r2SCAN gives La4H3FCl8 in Imm2 (remark: doubtful: it includes the strain energy of another functional's geometry) a formation energy referenced to the P63/mmc phases of LaHCl2 and LaFCl2 of 2.503 meV per atom.